Calculated properties

Crystal, Space group, Case, Functional, Result
Ti3Co3Ge2Si, P-6, +1% isotropic strain within the (0001) plane, PBEsol, "D(E) averaged from about 0.2 eV below to about 0.2 eV above E_F 0.841 states/eV per atom; strain energy per atom 2.268 meV atom⁻¹; average in-plane normal stress (+ tensile, − compressive) 2.620 GPa"
Fe5Co4Pd, P4/m, -0.8% axial strain in the [110] direction, PBEsol, D(E) averaged from about 0.2 eV below to about 0.2 eV above E_F 0.943 states/eV per atom; spin polarisation near the Fermi level -69.82 %; maximum atom-resolved spin moment 2.743 Bohr magnetons; strain energy per atom 0.050 meV atom⁻¹; uniaxial stress σ (positive in tension) -0.310 GPa
TaWCSi, R3m, -1% isotropic strain within the (0001) plane, PBE, "D(E) averaged from about 0.2 eV below to about 0.2 eV above E_F 0.721 states/eV per atom; ⟨v_F⟩ 4.183 10⁵ m/s; strain energy per atom 2.109 meV atom⁻¹; average in-plane normal stress (+ tensile, − compressive) -2.052 GPa"
IrAgCuIn, Pmmm, -2.25% biaxial strain in the (001) plane, LAK, D(E) averaged from about 0.2 eV below to about 0.2 eV above E_F 0.265 states/eV per atom; ⟨v_F⟩ 7.173 10⁵ m/s